bilayer of α-In2Se3-type Al2Te3 (fourfold side down) sliding from AbBcA BaAcB to AbBcA CbBaC stacking, site letters run upward through the stack, cations lowercase and anions uppercase | rev-vdW-DF2 (remark: not checked against measurements; rough, as the gap is nearly or fully closed) | shift in the vacuum electrostatic potential step, Δ(V$_{above}$ − V$_{below}$): 23.5 mV | switchable vertical polarization in 2D (half the absolute difference in areal dipole density between the two states): 0.104 pC/m
AlSe/ZrS$_2$ bilayer with AlSe in the GaSe structure on top, parallel, AbC AbbA stacking, registry given bottom first, anions in caps, strained to a shared lattice constant a | HSE06-D3(BJ) on r2SCAN+rVV10 geometries (remark: not checked against measurements) | electrostatic potential difference (vacuum above minus vacuum below): 44.0 mV
clean ZrN(100) surface after uptake of 9.5 H atoms/nm², reaction 1/2 H2(g) → H(surface), 0.84 nm² surface cell | r2SCAN+rVV10 (remark: not checked against measurements) | avg. reaction energy, zero to current coverage: -0.15 eV | incremental reaction energy, averaged from 7.2 per nm² up to this coverage: -0.22 eV
Al2SbAs (P-4m2), Si on As's site, an ordered alloy | r2SCAN+rVV10 | Q$_{Bader}$(Si), q = 0: -2.25 e | Q$_{Bader}$(Si), q = -1: -2.34 e
Zr diffusion in the Cu bulk | r2SCAN meta-GGA (remark: this method missed its lab check) | total activation energy for diffusion: 1.55 eV
the gas-phase protolysis HfI4 + H2O2 → Hf(OOH)I3 + HI | r2SCAN-D4//ωB97X-D3(BJ) (remark: the same calculation in ωB97M-V missed its lab check on activation energies) | activation enthalpy ΔH‡ at 298 K for the singlet pathway from isolated reactants: -11.9 kJ/mol
HfSiO4 (I41/amd), La on Hf's site, charge 0, spin 1/2, about C1 symmetry, nucleus: Si with 4 O at 1.59 to 1.65 Å, 1.65 Å from the atom with the most spin | HSE06 hybrid DFT (remark: the defect's images may have set the spin's place) | Voronoi atomic spin population ρ: -0.008 electrons | s-orbital spin population in the atom's PAW sphere: -0.003 electrons | p-orbital spin population in the atom's PAW sphere: -0.007 electrons
bare (111)-oriented aluminum surface, C atom (in CO; bonded to O, and to Al of the surface) of the adsorbed product of the step CoCp(CO)2 → Co(C5H5)(CO)* + CO*, surface coverage 0.91 nm⁻² | r2SCAN ΔSCF on r2SCAN+rVV10 geometries (remark: not checked against measurements; the product may have lower forms) | vacuum-referenced C 1s binding-energy shift ΔE$_b$ (adsorbate-free work function φ added) from C attached to O and Co in gaseous (η⁵-C₅H₅)Co(CO)₂: -3.03 eV | initial-state part of the C 1s shift (relative to C bonded to O and Co in gaseous CoCp(CO)2, after adding the adsorbate-free surface's work function): 0.67 eV | final-state (screening) part of the C 1s shift (relative to C bonded to O and Co in gaseous CoCp(CO)2, after adding the adsorbate-free surface's work function): -3.70 eV